First-principles data

SiP (P-3m1), biaxially strained by -1% in the (0001) plane
functional: PET-OMat-S+D3(BJ) (machine-learned potential)
mean lattice thermal conductivity at 300 K: 64.28 W/(m K)
lattice thermal conductivity across the c axis at 300 K: 93.06 W/(m K)
lattice thermal conductivity along the c axis at 300 K: 6.727 W/(m K)
mean lattice thermal conductivity at 300 K with a single isotope of each element: 66.05 W/(m K)

Sc2SiGeO7 (Cm), -2.25% biaxial strain parallel to (001), zero out-of-plane strain
functional: DFT-PBEsol
lowest optical phonon at the zone centre (negative if imaginary): 114.6 cm⁻¹
mean electronic relative permittivity: 3.742
long-wavelength refractive index (mean over directions): 1.934

W3Ta2Ti (Amm2)
functional: PET-MAD-S 1.6 (machine-learned potential)
bulk modulus: 176 GPa

PdNiMnS6 (P312)
functional: DFT-HSE06
remark: not the ground state; doubtful: it includes the strain energy of another functional's geometry
formation energy: -0.32 eV/atom

TiSiO4 (Pnc2)
functional: r²SCAN+D3(BJ)-ATM
formation energy: -3.07 eV/atom

alpha-B (R-3m)
functional: BLYP
calculated smallest direct gap: 2.182 eV
experiment: B (amorphous): smallest direct gap 1.38 eV (film, from spectral dependence of imaginary permittivity, optical constants)

AgCsI2 (P4/nmm), lattice fixed to that of CsAgBr2
functional: DFT-r2SCAN
lowest optical phonon at the zone centre (negative if imaginary): 23.81 cm⁻¹
mean electronic relative permittivity: 4.216
long-wavelength refractive index (mean over directions): 2.053
birefringence (extraordinary less ordinary index): -0.022

NbLu2NaO6 (R3)
functional: DFT-HSE06
remark: doubtful
electron effective mass: 2.67 m_e

BaNiO3 (P63mc), +3% uniaxial strain along [11-20]
functional: DFT-PBEsol
lowest optical phonon at the zone centre (negative if imaginary): 46.12 cm⁻¹

Sr2Ba4Te3S3 (Cm)
functional: DFT-r2SCAN
hole mass (harmonic mean over directions): 0.500 m_e
energy of mixing from Ba2SrS3 and Ba2SrTe3 in the P-3m1 structure: 61.68 meV/atom

CuAlGaS3Br (Cm)
functional: DFT-PBEsol
transverse speed of sound in a polycrystal: 2.556 km/s
elastic Debye temperature: 306.8 K

AlIn2LiCl6 (Fm-3m)
functional: DFT-HSE06
calculated band gap: 4.26 eV

VGe (Cm), under 3 GPa
functional: DFT-r2SCAN
density: 6.831 g/cm³
mean distance to the nearest neighbour: 2.520 Å
mean distance from the V site to its 4 nearest neighbours: 2.542 Å

InBiPb2S5 (Cmc21)
functional: PET-MAD-S 1.6 (machine-learned potential)
remark: doubtful: it relaxed to a cell whose proportions differ from the given one's by over 8%
volume: 25.9 Å³/atom

MgCu2SiSe4 (I-42m)
functional: PBEsol+D3(BJ)-ATM
hole mass (harmonic mean over directions): 0.329 m_e
shear modulus (Hill average): 23.38 GPa
Young's modulus (Hill average): 63.42 GPa
elastic constant C11: 95.65 GPa
elastic constant C12: 68.67 GPa
elastic constant C13: 62.29 GPa

Cu2AgSbTe4 (I-42m)
functional: DFT-PBEsol
lowest optical phonon at the zone centre (negative if imaginary): 39.02 cm⁻¹
mean lattice thermal conductivity at 300 K: 3.091 W/(m K)
lattice thermal conductivity across the c axis at 300 K: 3.294 W/(m K)
lattice thermal conductivity along the c axis at 300 K: 2.683 W/(m K)
mean lattice thermal conductivity at 300 K with a single isotope of each element: 3.116 W/(m K)

FeCu4S4 (I-42m), +3% uniaxial strain along [001], other dimensions held
functional: DFT-HSE06
calculated band gap: 0.00 eV

TiRuRhIn (F-43m)
functional: DFT-r2SCAN
formation energy: -0.67 eV/atom

B3As2N (Cmc21)
functional: DFT-r2SCAN
mean distance from As to its 4 nearest neighbours: 2.074 Å

Ta4CN3 (Cmm2)
functional: SCAN+rVV10
remark: doubtful: it includes the strain energy of another functional's geometry
formation energy: -1.09 eV/atom

InAuTe2 (P1)
functional: DFT-r2SCAN
remark: without LO-TO splitting
highest zone-center phonon: 191 cm-1

Sc2In2AlN5 (R3m), at 4 GPa
functional: DFT-r2SCAN
remark: without LO-TO splitting
highest zone-center phonon: 694 cm-1

Zr2HfN (C2), ε = +1% along [100], all other strain components zero
functional: DFT-PBEsol
remark: without LO-TO splitting
highest zone-center phonon: 513 cm-1

HgAgNaGeSSe3 (P1)
functional: TM
remark: doubtful: it includes the strain energy of another functional's geometry
energy of mixing from Ag2HgGeSSe3 and Na2HgGeSSe3 in the Cm structure: 18.52 meV/atom